* SrBe2Si2O7 in Pmn21: r²SCAN shifted to the HSE06 gap photon energy at which the direct absorption coefficient reaches 1 μm⁻¹ 7.96 eV, calculated offset of the absorption onset above the band gap 0.60 eV, photon energy at which the direct absorption coefficient reaches 10 μm⁻¹ 8.64 eV, 589 nm absorption coefficient due to k-conserving transitions 0.00 per μm, ideal solar cell efficiency for a 0.5 μm thick absorber with direct absorption only 0.0 %
* C26H22N4O10Zn2 in P-1: r²SCAN+rVV10 shifted to the HSE06 gap photon energy at which the direct absorption coefficient reaches 1 μm⁻¹ 3.82 eV, calculated offset of the absorption onset above the band gap 0.02 eV, photon energy at which the direct absorption coefficient reaches 10 μm⁻¹ 3.92 eV, 589 nm absorption coefficient due to k-conserving transitions 0.00 per μm, ideal solar cell efficiency for a 0.5 μm thick absorber with direct absorption only 0.2 %
* Rb3K3CrBr8 in C2/m: r²SCAN+U+rVV10 shifted to the HSE06 gap photon energy at which the direct absorption coefficient reaches 1 μm⁻¹ 3.10 eV, calculated offset of the absorption onset above the band gap 0.06 eV, photon energy at which the direct absorption coefficient reaches 10 μm⁻¹ 5.31 eV, 589 nm absorption coefficient due to k-conserving transitions 0.00 per μm, ideal solar cell efficiency for a 0.5 μm thick absorber with direct absorption only 0.6 %
* Ba3Tm2O5F2 in I4/mmm: r²SCAN shifted to the HSE06 gap (remark: 4f levels left out) photon energy at which the direct absorption coefficient reaches 1 μm⁻¹ 5.44 eV, calculated offset of the absorption onset above the band gap 0.18 eV, photon energy at which the direct absorption coefficient reaches 10 μm⁻¹ 6.40 eV, 589 nm absorption coefficient due to k-conserving transitions 0.00 per μm, ideal solar cell efficiency for a 0.5 μm thick absorber with direct absorption only 0.0 %
* Cs2Li3GaS4 in Ibam: r²SCAN shifted to the HSE06 gap photon energy at which the direct absorption coefficient reaches 1 μm⁻¹ 4.65 eV, calculated offset of the absorption onset above the band gap 0.31 eV, photon energy at which the direct absorption coefficient reaches 10 μm⁻¹ 4.90 eV, 589 nm absorption coefficient due to k-conserving transitions 0.00 per μm, ideal solar cell efficiency for a 0.5 μm thick absorber with direct absorption only 0.0 %
* CoFeF5 in Immm: r²SCAN+U shifted to the HSE06 gap photon energy at which the direct absorption coefficient reaches 1 μm⁻¹ 3.68 eV, calculated offset of the absorption onset above the band gap 0.08 eV, photon energy at which the direct absorption coefficient reaches 10 μm⁻¹ 4.94 eV, 589 nm absorption coefficient due to k-conserving transitions 0.00 per μm, ideal solar cell efficiency for a 0.5 μm thick absorber with direct absorption only 0.3 %
* π-GdBO3 in C2/c: r²SCAN shifted to the HSE06 gap photon energy at which the direct absorption coefficient reaches 1 μm⁻¹ 7.06 eV, calculated offset of the absorption onset above the band gap 0.07 eV, photon energy at which the direct absorption coefficient reaches 10 μm⁻¹ 7.42 eV, 589 nm absorption coefficient due to k-conserving transitions 0.00 per μm, ideal solar cell efficiency for a 0.5 μm thick absorber with direct absorption only 0.0 %
* C14H11NO3S in P-1: r²SCAN+rVV10 shifted to the HSE06 gap photon energy at which the direct absorption coefficient reaches 1 μm⁻¹ 3.45 eV, calculated offset of the absorption onset above the band gap 0.08 eV, photon energy at which the direct absorption coefficient reaches 10 μm⁻¹ 3.96 eV, 589 nm absorption coefficient due to k-conserving transitions 0.00 per μm, ideal solar cell efficiency for a 0.5 μm thick absorber with direct absorption only 1.0 %
* Ca3Al2(SO4)(OH)2F8·2H2O in C2/c: r²SCAN shifted to the HSE06 gap photon energy at which the direct absorption coefficient reaches 1 μm⁻¹ 8.86 eV, calculated offset of the absorption onset above the band gap 1.05 eV, photon energy at which the direct absorption coefficient reaches 10 μm⁻¹ 9.41 eV, 589 nm absorption coefficient due to k-conserving transitions 0.00 per μm, ideal solar cell efficiency for a 0.5 μm thick absorber with direct absorption only 0.0 %
* C10H15N5O4 in P2_1: r²SCAN+rVV10 shifted to the HSE06 gap photon energy at which the direct absorption coefficient reaches 1 μm⁻¹ 4.51 eV, calculated offset of the absorption onset above the band gap 0.24 eV, photon energy at which the direct absorption coefficient reaches 10 μm⁻¹ 4.59 eV, 589 nm absorption coefficient due to k-conserving transitions 0.00 per μm, ideal solar cell efficiency for a 0.5 μm thick absorber with direct absorption only 0.0 %
* Lu2TiO5 in Pnma: r²SCAN shifted to the HSE06 gap photon energy at which the direct absorption coefficient reaches 1 μm⁻¹ 5.03 eV, calculated offset of the absorption onset above the band gap 0.18 eV, photon energy at which the direct absorption coefficient reaches 10 μm⁻¹ 5.18 eV, 589 nm absorption coefficient due to k-conserving transitions 0.00 per μm, ideal solar cell efficiency for a 0.5 μm thick absorber with direct absorption only 0.0 %
* Cs2CrH4F10 in P2_1/c: r²SCAN+U shifted to the HSE06 gap photon energy at which the direct absorption coefficient reaches 1 μm⁻¹ 5.09 eV, calculated offset of the absorption onset above the band gap 1.75 eV, photon energy at which the direct absorption coefficient reaches 10 μm⁻¹ 5.30 eV, 589 nm absorption coefficient due to k-conserving transitions 0.00 per μm, ideal solar cell efficiency for a 0.5 μm thick absorber with direct absorption only 0.1 %